Compound; Space group; Method; ΔH_f [eV/atom]
BiInSb; #194; PET-OMat-S (machine-learned potential); 0.09